Calculated properties

compound  space group  system  functional  work function [eV]  measured
Sc3Ni2  P-1  (010) surface plane, treated as non-magnetic  DFT-r2SCAN  3.33  -
LuNiRu  Imma  (001) surface plane, treated as non-magnetic  DFT-r2SCAN  3.59  -
SrPdGa2  Cmcm  (112) surface plane  DFT-r2SCAN  3.52  -
Hf4AlC2N  P63mc  (10-10) surface  DFT-r2SCAN  3.56  -
Ba5In2O2  C2/m  (010) surface plane  r2SCAN+rVV10  2.64  -
Sc3OsC4  Immm  (101) surface plane  r2SCAN+rVV10  2.86  -
MgRh2Sb  Fm-3m  (331) surface plane  DFT-r2SCAN  3.99  -
Er5Tl3  I4/mcm  (102) surface plane  r2SCAN+rVV10  3.67  -
ε-Ti2N  P42/mnm  (210) surface  DFT-r2SCAN  3.92  -
CsCl-type ZrOs  -  (110) surface plane  DFT-r2SCAN  4.34  -
TmNi2Ge2  I4/mmm  (103) surface plane, treated as non-magnetic  DFT-r2SCAN  4.32  -
LaY2Te4  Cmcm  (023) surface plane  r2SCAN+rVV10  3.86  -
TaRh  P4/mmm  (112) surface plane  DFT-PBEsol  4.03  -
CoSbSe  P2/m  (100) surface  DFT-r2SCAN  4.75  -
Zr4TaAl3  I4/mcm  (001) surface plane  DFT-r2SCAN  3.87  -
SnTe2 (tin ditelluride)  I4/mcm  (111) surface plane  r2SCAN+rVV10  4.91  -
Cr3Ni7  C2/m  (30-1) surface plane  DFT-r2SCAN  4.52  -
Nb3W2B6  Cmmm  (111) surface plane  DFT-r2SCAN  4.41  -
Fe5Ga3Ge2  Cmcm  (010) surface plane  DFT-r2SCAN  4.69  -
BaRhSn  P4/nmm  (001) surface plane  DFT-r2SCAN  1.67  -
VO2 (vanadium dioxide)  C2  (001) surface plane  DFT-r2SCAN  5.08  VO2 (P21/c): work function = 4.81 eV
Ni4AlGe3  Cm  (010) surface plane, treated as non-magnetic  DFT-r2SCAN  4.73  -
Mn2NbS6  C2/m  (20-1) surface plane  r2SCAN+rVV10  5.54  -
Zr2Be17  R-3m  (10-11) surface plane  r2SCAN+rVV10  4.47  -